DFT results

Compound	Case	Method	Remark	Reaction energy (each species adsorbed separately) [eV]
CH₃CH₂OH* → CH₃CHOH* + H* on Rh(111) with 2.5 Me-amd per nm²	1.57 nm² cell, Me-amd: N,N'-dimethylacetamidinate	RPBE//rev-vdW-DF2	not checked against measurements	0.44